{"formula": "Ni2OSe", "sg": "R-3m", "xc": "r²SCAN", "density of states within about 0.2 eV of the Fermi level [states/eV per atom]": 0.670, "mean Fermi velocity [10⁵ m/s]": 3.326}